Simulation summary

Sc₂Ni₂Sn in P4/mbm | PBEsol with spin–orbit coupling | phonon energy ħω below which 50% of the resistivity ρ(77 K) arises 14 meV